Calculated properties

MoSi in No. 198 by DFT-PBE -> volume 14.5 Å3/atom